DFT results

We ran r2SCAN meta-GGA on MgBe$_2$Te$_3$ (Cmc2$_1$) and found that its heat of formation is -0.6 eV per atom. We ran r2SCAN meta-GGA on yttrium hafnate pyrochlore and found that its heat of formation is -3.8 eV per atom. When MnNi5 (Cmmm) is calculated with r2SCAN meta-GGA, the heat of formation is -0.1 eV per atom. When LiSr$_2$Ni$_{16}$ (R3m) is calculated with r2SCAN meta-GGA, the heat of formation is 0.0 eV per atom. We ran r2SCAN meta-GGA on Li$_2$CuSn (F-43m) and found that its heat of formation is -0.3 eV per atom. We ran r2SCAN meta-GGA on β-pyrochlore KOs$_2$O$_6$ and found that its heat of formation is -1.3 eV per atom. We ran r2SCAN meta-GGA on Ba$_4$Cu$_2$Sc$_2$O$_9$ (Fmmm) and found that its heat of formation is -2.7 eV per atom. We ran r2SCAN meta-GGA on Hf3SiC2 (P63/mmc) and found that its heat of formation is -1.0 eV per atom. When HfTiRu2 (P4/mmm) is calculated with r2SCAN meta-GGA, the heat of formation is -0.8 eV per atom. We ran r²SCAN+rVV10 on SrGeSe$_2$ (Pmc2$_1$) and found that its heat of formation is -1.3 eV per atom. We ran r²SCAN+rVV10 on Ba6SbP3 (P21/m) and found that its heat of formation is -1.3 eV per atom. When Zn$_3$Al$_2$ (R-3m) is calculated with r2SCAN meta-GGA, the heat of formation is 0.0 eV per atom. We ran r²SCAN+rVV10 on Zn2PN3 (Cmc21) and found that its heat of formation is -0.6 eV per atom. We ran r2SCAN meta-GGA on Sc$_5$Zr$_3$N$_8$ (R-3m) and found that its heat of formation is -2.1 eV per atom. We ran r2SCAN meta-GGA on Cr$_3$FeAs$_4$ (P2/m) and found that its heat of formation is -0.3 eV per atom. We ran r2SCAN meta-GGA on Hf$_2$TiN$_3$ (P-3m1) and found that its heat of formation is -1.9 eV per atom. We ran r2SCAN meta-GGA on ordered BeSiAs$_{0.5}$P$_{1.5}$ (C2) and found that its heat of formation is -0.4 eV per atom. When CdBe$_2$Te$_3$ (Cmc2$_1$) is calculated with r2SCAN meta-GGA, the heat of formation is -0.5 eV per atom. When L12 Cu$_3$Al is calculated with r2SCAN meta-GGA, the heat of formation is -0.2 eV per atom. In the lab, Cu3Al (phase not stated) shows a formation enthalpy of -16.8 kcal/mol (298 K). We ran r²SCAN+rVV10 on ordered In$_{0.875}$Ga$_{0.125}$P (F-43m) and found that its heat of formation is -0.4 eV per atom. When LaRuSi (P4/nmm) is calculated with r2SCAN meta-GGA, the heat of formation is -0.8 eV per atom. We ran r2SCAN meta-GGA on K$_3$AlO$_3$ (C2/m) and found that its heat of formation is -2.2 eV per atom. When PbSb2O6-type SrSb2O6 (P-31m) is calculated with r2SCAN meta-GGA, the heat of formation is -2.1 eV per atom. We ran r2SCAN meta-GGA on Nb4O5 (P42/nmc) and found that its heat of formation is -2.4 eV per atom. We ran DFT (PBEsol) on cubic perovskite BaNbO$_3$ and found that its heat of formation is -3.0 eV per atom. When Ir$_2$HfSi (Cmcm) is calculated with r2SCAN meta-GGA, the heat of formation is -1.0 eV per atom. We ran r2SCAN meta-GGA on InHf4N3 (P63/mmc) and found that its heat of formation is -1.5 eV per atom. We ran r2SCAN meta-GGA on Ba3Mo2O9 (R-3c) and found that its heat of formation is -2.8 eV per atom. We ran r2SCAN meta-GGA on WAlGe (P3$_2$12) and found that its heat of formation is -0.1 eV per atom. We ran r2SCAN meta-GGA on Ti5O (C2/c) and found that its heat of formation is -1.0 eV per atom. We ran r2SCAN meta-GGA on Mn$_3$FeGe$_2$ (Ibam) and found that its heat of formation is -0.2 eV per atom. When Ta$_2$Cu (I4/mcm) is calculated with r²SCAN+rVV10, the heat of formation is 0.0 eV per atom.